compound	case	method	remark	result
a-Ta2O5 with OH coverage of 4.7 nm⁻²	surface O atom (bonded to 2 Ta, and to Ti of the adsorbate; 2.6 Å below the adsorbate-free surface's top heavy atom) beside the adsorbed product of the step O-H* + Ti(NMe2)4 → O-Ti(NMe2)3* + HNMe2, areal coverage of 0.79 per square nanometer	r²SCAN+rVV10	one small patch, and a learned potential made the glass; the surface is metastable, as it has a lower form; the product may have lower forms	shortest O–Ta bond length 1.81 Å; O-Ta bond length (max) 2.18 Å; O–Ti bond length to the adsorbate 2.66 Å
distorted, bare (100) slab of cubic TaN	O atom (bonded to 2 Ta of the surface; one of 2 alike) of reacted O3 (split into 3 × O (on Ta)), areal coverage of 0.65 per square nanometer	r²SCAN+rVV10	the thin slab distorts; the surface is metastable, as it has a lower form; other products may be lower	minimum O–Ta bond distance to the substrate 1.92 Å; distance from O to the farthest surface Ta atom bonded to it 1.98 Å; vertical offset Δz from the highest non-H atom of the pre-adsorption surface 1.4 Å